Computed values

PBEsol run on SiO2(101) (α-cristobalite, 4.9 single silanols/nm²), band of the O-H stretch of weakly hydrogen-bonded OH bonded to Mg and Si (one mode per cell) at the reacting site after the step Mg-O-H* + HfCl4 → Mg-O-HfCl3* + HCl (earlier: MgCp2 binds at O-H and loses Cp as CpH, then H2O replaces the grafted group's Cp with OH, releasing CpH), 1.6 nm² cell (remark: the product may have lower forms) finished: mean bond length ⟨r⟩ of the stretching bonds = 0.995 angstrom